In5AlP6 (Pm) by DFT-PBEsol → hole conductivity effective mass (directional harmonic mean) 0.181 m0
Al4SbAs3 (Amm2) by r2SCAN+D4 → hole conductivity effective mass (directional harmonic mean) 0.253 m0
Ruddlesden-Popper Sr2SnO4 (I4/mmm), at 1.5 GPa by LAK → hole conductivity effective mass (directional harmonic mean) 1.406 m0
RbIBr2 (rubidium dibromoiodide) (R-3m), uniaxial ε_[0001] = +2.4%, ε⊥ = 0 by DFT (LDA) → hole conductivity effective mass (directional harmonic mean) 1.665 m0, strain energy Es 1.611 meV atom⁻¹, uniaxial stress (tension positive) 0.460 GPa
Na5BiO5 (C2/m) by DFT-PBEsol (remark: doubtful) → hole conductivity effective mass (directional harmonic mean) 4.329 m0
SbSe2 (C2) by rev-vdW-DF2 → hole conductivity effective mass (directional harmonic mean) 0.191 m0
BaGaBO4 (Pnma), using the PbGaBO4 cell parameters by DFT (r2SCAN) → hole conductivity effective mass (directional harmonic mean) 2.341 m0
Al6Se5S (P3m1), under 1 GPa by PBEsol+D3(BJ) → hole conductivity effective mass (directional harmonic mean) 0.450 m0
carbon dioxide-I, under 2 GPa by r2SCAN+D4 (remark: doubtful) → hole conductivity effective mass (directional harmonic mean) 3.486 m0
C5H5NO3S (P21/c), under 3 GPa by HSE03 (remark: doubtful) → hole conductivity effective mass (directional harmonic mean) 4.909 m0
C5H9NO3S (P1) by SCAN → hole conductivity effective mass (directional harmonic mean) 3.280 m0
In3Al2P5 (R3m), under biaxial strain of -3% in the (11-20) plane, other dimensions fixed by DFT-PBEsol → hole conductivity effective mass (directional harmonic mean) 0.265 m0, strain energy Es 24.45 meV atom⁻¹, average in-plane stress (tensile positive) -5.927 GPa